| Formula | System | Method | Remark | Result |
|---|---|---|---|---|
| hydroxylated monoclinic HfO2(-111), with 2.3 terminal OH and 2.3 bridging OH per nm² | C atom (bonded to 3 H and N; one of 8 alike) of intact adsorbed Sn(NMe2)4, coverage 0.76 per nm² | HSE06 ΔSCF on r2SCAN+rVV10 geometries | not checked against measurements; at best metastable, as a reacted form is lower | XPS chemical shift of C 1s relative to carbon bonded to 3 H and N in gaseous tetrakis(dimethylamino)tin -0.55 eV |
| β-Si₃N₄(0001) surface with 6.0 NH₂ and 6.0 NH groups per nm² | C atom (in a molecule with no bond to the surface; bonded to 2 H and 2 C; one of 2 alike) of intact adsorbed BuOH, coverage 0.67 per nm² | PBEsol ΔSCF on r2SCAN+rVV10 geometries | not checked against measurements | core-level C 1s binding-energy shift (relative to C bonded to 2 H and 2 C in gaseous BuOH, a mean over 2 such atoms) -1.26 eV |
| (112̄0) 4H-SiC with a nitrided SiO₂ dielectric | C atom (bonded to 1 C at 1.63 Å and 3 Si at 1.91 to 1.95 Å; bonded to the added C; 3.6 Å into the 4H-SiC from the interface) at C on Si's site (charge 0; 2.3 Å into the 4H-SiC from the interface) in a stack | r2SCAN ΔSCF on HSE06 geometries | atoms' shifts narrowly missed their lab check; one small model of the interface | C 1s BE shift vs. the same atom without the defect 0.69 eV |
| clean NiAl(110) slab | C atom (bonded to 3 H and C; 3.7 Å above the adsorbate-free surface's top heavy atom) of intact adsorbed iPrOH, coverage 1.08 per nm² | PBEsol ΔSCF on r2SCAN+rVV10 geometries | not checked against measurements; the hole is probably overscreened in this small cell | core-level C 1s binding-energy shift (relative to C bonded to 3 H and C in gaseous iPrOH, a mean over 2 such atoms, after adding the adsorbate-free surface's work function) -0.42 eV |
| clean (010) face of orthorhombic NiSi (Pnma, shortest axis b) | C atom (bonded to H and 2 C, and to Si of the surface) of adsorbed MgCp2 (with a ligand detached from its metal), coverage 0.89 per nm² | PBEsol ΔSCF on r2SCAN+rVV10 geometries | not checked against measurements; the thin slab distorts; the surface is metastable, as it has a lower form; partly dissociated, with a bond stretched by over 18%; at best metastable, as a reacted form is lower | core-level C 1s binding-energy shift (relative to C bonded to H, 2 C and Mg in gaseous MgCp2, after adding the adsorbate-free surface's work function) -0.90 eV |
| clean 4H-SiC (112̄0) | C atom (in CH3; bonded to 3 H, and to Si of the surface) of reacted InMe3 (split into CH3In (on C and Si), CH3 (on Si) and CH3 (on C)), coverage 0.93 per nm² | PBEsol ΔSCF on r2SCAN+rVV10 geometries | not checked against measurements; other products may be lower | C 1s binding energy shift with respect to C bound to 3 H and one In in gaseous trimethylindium -0.71 eV |
| fluorinated bixbyite In2O3(111), with 3.4 bridging F per nm² | C atom (in C5HF6O2; bonded to O and 2 C; one of 2 alike) of reacted hexafluoroacetylacetone (enol) (split into C5HF6O2 (on In) and H (on O)), coverage 0.56 per nm² | r2SCAN ΔSCF on r2SCAN+rVV10 geometries | not checked against measurements; other products may be lower; less sure, as electrons probably drifted into a level that the hole pulls down | core-level C 1s binding-energy shift (relative to C bonded to O and 2 C in gaseous Hhfac, a mean over 2 such atoms) -1.35 eV; final-state (screening) part of the C 1s shift (relative to C bonded to O and 2 C in gaseous Hhfac, a mean over 2 such atoms) -1.43 eV |
| gaseous ethanol (EtOH) | C atom (bonded to 3 H and C), isolated molecule | CCSD(T) with a fixed core hole on r2SCAN+rVV10 geometries | - | C 1s CLS relative to C coordinated to 4 H in an isolated CH₄ molecule -0.12 eV |
| α-cristobalite SiO₂(101) surface with 4.9 single silanol groups per nm² | C atom (in a molecule with no bond to the surface; bonded to 3 H and C) of intact adsorbed Si(nPr)(OMe)3, coverage 0.61 per nm² | PBEsol ΔSCF on r2SCAN+rVV10 geometries | not checked against measurements | core-level C 1s binding-energy shift (relative to C bonded to 3 H and C in gaseous Si(nPr)(OMe)3) 0.60 eV |
| bare Mo(110) surface | C atom (in C2H6NSi; bonded to 3 H and N; one of 2 alike) of reacted SiH3(NMe2) (split into C2H6NSi (on Mo) and 3 × H (on Mo)), coverage 0.89 per nm² | PBEsol ΔSCF on r2SCAN+rVV10 geometries | not checked against measurements; other products may be lower; the hole is probably overscreened in this small cell; a charge-transfer final state, so the main line may lie higher | core-level C 1s binding-energy shift (relative to C bonded to 3 H and N in gaseous SiH3(NMe2), after adding the adsorbate-free surface's work function) -1.06 eV |
| bare Si(100) in the p(2×2) buckled-dimer reconstruction | C atom (bonded to 3 C and N; C-C 1.52 to 1.53 Å, C-N 1.55 Å) of intact adsorbed SiH2(NHtBu)2, coverage 0.42 per nm² | r2SCAN ΔSCF on r2SCAN+rVV10 geometries | not checked against measurements; at best metastable, as a reacted form is lower | core-level C 1s binding-energy shift (relative to C bonded to N and 3 C in gaseous SiH2(NHtBu)2) 0.22 eV; initial-state part of the C 1s shift (relative to C bonded to N and 3 C in gaseous SiH2(NHtBu)2) 1.81 eV; final-state (screening) part of the C 1s shift (relative to C bonded to N and 3 C in gaseous SiH2(NHtBu)2) -1.59 eV |
| clean anatase-TiO₂(101) slab | C atom (bonded to 3 H and Al; one of 2 alike) of intact adsorbed AlMe3, coverage 0.86 per nm² | HSE06 ΔSCF on r2SCAN+rVV10 geometries | not checked against measurements | C 1s XPS chemical shift vs. gas-phase Al(CH3)3 (its C bonded to 3 H and Al) -1.42 eV |
| hydroxylated monoclinic ZrO₂(1̄11) surface (4.5 bridging OH/nm²) | C atom (in C12H10Co2O6; bonded to O, C and 2 Co) of reacted dicobalt hexacarbonyl tert-butylacetylene (rearranged), coverage 0.75 per nm² | HSE06 ΔSCF on r2SCAN+rVV10 geometries | not checked against measurements; other products may be lower | core-level C 1s binding-energy shift (relative to C bonded to O and Co in gaseous CCTBA, a mean over 6 such atoms) -2.34 eV |
| clean GaN(101̄0) slab | C atom (in C4H10AlO; bonded to H, O and 2 C) of reacted AlMe2(OiPr) (split into C4H10AlO (on Ga and N) and CH3 (on Ga)), coverage 1.01 per nm² | r2SCAN ΔSCF on r2SCAN+rVV10 geometries | not checked against measurements; other products may be lower | C 1s XPS chemical shift vs. C bonded to H, O and 2 C in gaseous dimethylaluminium isopropoxide -0.26 eV; initial-state part of the C 1s shift (relative to C bonded to H, O and 2 C in gaseous AlMe2(OiPr)) 1.03 eV; screening (final-state) part of the C 1s binding-energy shift vs. C bonded to H, O and 2 C in gas-phase dimethylaluminum isopropoxide -1.29 eV |
| bare Ta(110) surface | C atom (in CO; bonded to O, and to 4 Ta of the surface) of the adsorbed product of the step Mo(CO)6 → Mo(CO)5* + CO*, coverage 0.81 per nm² | PBEsol ΔSCF on r2SCAN+rVV10 geometries | not checked against measurements; the product may have lower forms | C 1s core-level shift (work function of the adsorbate-free surface added) with respect to C bound to O and Mo in gaseous molybdenum hexacarbonyl -4.15 eV |
| O-precovered Ru(0001) (0.25 ML, hcp sites, 2×2) | C atom (bonded to H, 2 C and Mo; one of 2 alike) of intact adsorbed Mo(C6H6)2, coverage 0.99 per nm² | RPBE ΔSCF on r2SCAN+rVV10 geometries | not checked against measurements; partly dissociated, with a bond stretched by over 18%; at best metastable, as a reacted form is lower; a bond of the surface opens | core-level C 1s binding-energy shift (relative to C bonded to H, 2 C and Mo in gaseous Mo(C6H6)2, after adding the adsorbate-free surface's work function) -0.97 eV |
| OH-terminated amorphous Al₂O₃ (7.2 OH nm⁻²) | C atom (bonded to 3 H and C; one of 6 alike) of intact adsorbed W(NtBu)2(NMe2)2, coverage 0.45 per nm² | r2SCAN ΔSCF on r2SCAN+rVV10 geometries | not checked against measurements; one small patch, and a learned potential made the glass; the surface is metastable, as it has a lower form; at best metastable, as a reacted form is lower | core-level C 1s binding-energy shift (relative to C bonded to 3 H and C in gaseous W(NtBu)2(NMe2)2) 0.05 eV; initial-state part of the C 1s shift (relative to C bonded to 3 H and C in gaseous W(NtBu)2(NMe2)2) 0.58 eV; final-state (screening) part of the C 1s shift (relative to C bonded to 3 H and C in gaseous W(NtBu)2(NMe2)2) -0.53 eV |
| Pt(111), with a quarter layer of O in fcc hollows (2×2) | C atom (in C2H3O; bonded to O and C, and to O of the surface) of reacted acetic acid (split into C2H3O (on O and Pt) and OH (on Pt)), coverage 0.94 per nm² | PBEsol ΔSCF on r2SCAN+rVV10 geometries | not checked against measurements; other products may be lower | work-function-corrected C 1s BE shift (adsorbate-free surface Φ added) relative to C bonded to 2 O and C in gas-phase AcOH -2.40 eV |
| bare (010)-oriented β-Ga₂O₃ surface | C atom (bonded to 3 H and Si; C-Si 1.85 Å) of intact adsorbed SiMe2(NMe2)2, coverage 0.73 per nm² | HSE06 ΔSCF on r2SCAN+rVV10 geometries | not checked against measurements; the surface is metastable, as it has a lower form; at best metastable, as a reacted form is lower | C 1s photoemission peak shift on the binding-energy scale, taking C coordinated to 3 H and one Si in vapor-phase SiMe2(NMe2)2 as zero 0.92 eV |
| gaseous dichloro(methyl)aluminium (AlMeCl2) | C atom (bonded to 3 H and Al), isolated molecule | all-electron r2SCAN ΔSCF on r2SCAN+rVV10 geometries | its lab check passed, but lacked some of these elements | C 1s CLS relative to C coordinated to 4 H in an isolated CH₄ molecule -0.47 eV |
| bare W(110) surface | C atom (in CH3; bonded to 3 H, and to 3 W of the surface) of reacted SiMe3(NHSiMe3) (split into C5H16NSi2 (on W) and CH3 (on W)), coverage 0.88 per nm² | PBEsol ΔSCF on r2SCAN+rVV10 geometries | not checked against measurements; other products may be lower | core-level C 1s binding-energy shift (relative to C bonded to 3 H and Si in gaseous SiMe3(NHSiMe3), after adding the adsorbate-free surface's work function) -0.19 eV |
| clean RuAl(110) slab | C atom (in C14H17Ru; bonded to H and 2 C, and to Ru of the surface) of reacted Ru(EtCp)2 (split into C14H17Ru (on Al and Ru) and H (on Ru)), coverage 1.00 per nm² | r2SCAN ΔSCF on r2SCAN+rVV10 geometries | not checked against measurements; other products may be lower | core-level C 1s binding-energy shift (relative to C bonded to H, 2 C and Ru in gaseous Ru(EtCp)2, the higher in binding energy of 2 such, after adding the adsorbate-free surface's work function) -1.34 eV; initial-state part of the C 1s shift (relative to C bonded to H, 2 C and Ru in gaseous Ru(EtCp)2, the higher in binding energy of 2 such, after adding the adsorbate-free surface's work function) 1.17 eV; final-state (screening) part of the C 1s shift (relative to C bonded to H, 2 C and Ru in gaseous Ru(EtCp)2, the higher in binding energy of 2 such, after adding the adsorbate-free surface's work function) -2.51 eV |
| bare Cu(100) surface | C atom (bonded to 3 H and C; one of 2 alike) of intact adsorbed acetylacetone (enol), coverage 0.99 per nm² | RPBE ΔSCF on r2SCAN+rVV10 geometries | not checked against measurements | core-level C 1s binding-energy shift (relative to C bonded to 3 H and C in gaseous Hacac, a mean over 2 such atoms, after adding the adsorbate-free surface's work function) -1.91 eV |
| bare w-ZnO(101̄0) | C atom (in CH3; bonded to 3 H, and to Zn of the surface) of the adsorbed product of the step InMe3 → InMe2* + Me*, coverage 0.75 per nm² | r2SCAN ΔSCF on r2SCAN+rVV10 geometries | not checked against measurements; the product may have lower forms | C 1s binding energy shift with respect to C bound to 3 H and one In in gaseous trimethylindium -1.49 eV; ground-state (initial-state) contribution to the C 1s binding-energy shift relative to C bonded to 3 H and In in gaseous InMe3 -0.21 eV; screening contribution to the C 1s binding-energy shift relative to C bonded to 3 H and In in trimethylindium vapour -1.28 eV |
| bare Ir(111) surface | C atom (bonded to 2 H, N and C; one of 6 alike) of intact adsorbed Ta(NtBu)(NEt2)3, coverage 0.63 per nm² | RPBE ΔSCF on r2SCAN+rVV10 geometries | not checked against measurements | core-level C 1s binding-energy shift (relative to C bonded to 2 H, N and C in gaseous Ta(NtBu)(NEt2)3, a mean over 6 such atoms, after adding the adsorbate-free surface's work function) -0.52 eV |
| clean AlN(101̄0) slab | C atom (bonded to H and 2 C, and to Al of the surface; one of 2 alike) of adsorbed HfCp(NMe2)3 (with a ligand detached from its metal), coverage 0.59 per nm² | r2SCAN ΔSCF on r2SCAN+rVV10 geometries | not checked against measurements; partly dissociated, with a bond stretched by over 18%; at best metastable, as a reacted form is lower | ΔEB(C 1s) vs. C bonded to H, 2 C and Hf in HfCp(NMe2)3(g) -0.50 eV; initial-state part of the C 1s shift (relative to C bonded to H, 2 C and Hf in gaseous HfCp(NMe2)3) 0.71 eV; final-state relaxation contribution to the C 1s core-level shift, referenced to C bonded to H, 2 C and Hf in the free HfCp(NMe2)3 molecule -1.21 eV |
| Ge(100)-(2×1), with one OH and one H on each dimer, and every OH on the same side of the row | C atom (in C2H5Zn; bonded to 2 H, C and Zn) of reacted ZnEt2 (split into C2H6OZn (with OH from the slab, on O) and C2H5 (on Ge)), coverage 0.78 per nm² | r2SCAN ΔSCF on r2SCAN+rVV10 geometries | not checked against measurements; other products may be lower | C 1s XPS binding-energy shift relative to C bonded to 2 H, C and Zn in gas-phase DEZn -1.11 eV; ΔBE_initial(C 1s) vs C bonded to 2 H, C and Zn in gas-phase ZnEt2 0.23 eV; final-state (screening) part of the C 1s shift (relative to C bonded to 2 H, C and Zn in gaseous ZnEt2) -1.34 eV |
| hydroxylated hexagonal La2O3(0001), with 10.0 OH per nm² | C atom (in C7H11HfN; bonded to H, 2 C and Hf; one of 5 alike) of the adsorbed product of the step O-H* + O-Hf(C5H5)(NMe2)2* → (O)2Hf(C5H5)(NMe2)* + HNMe2 (earlier: HfCp(NMe2)3 binds at O-H and loses NMe2 as HNMe2), coverage 0.83 per nm² | r2SCAN ΔSCF on r2SCAN+rVV10 geometries | not checked against measurements; one of several forms of this termination; the surface is metastable, as it has a lower form; the product may have lower forms; a little less sure, as it converged slowly | ΔEB(C 1s) vs. C bonded to H, 2 C and Hf in HfCp(NMe2)3(g) -1.15 eV; final-state relaxation contribution to the C 1s core-level shift, referenced to C bonded to H, 2 C and Hf in the free HfCp(NMe2)3 molecule -0.75 eV |
| clean Cu₂O(111) slab | C atom (in C4H10AlO; bonded to 3 H and C, and to Cu of the surface) of reacted AlMe2(OiPr) (split into C4H10AlO (on Cu and O) and CH3 (on O)), coverage 0.81 per nm² | PBEsol ΔSCF on r2SCAN+rVV10 geometries | not checked against measurements; another termination may be more stable; the surface is metastable, as it has a lower form; includes a rearrangement of the slab; other products may be lower | C 1s CLS (zero at C attached to 3 H and C in gas-phase Me2AlOiPr) -0.04 eV |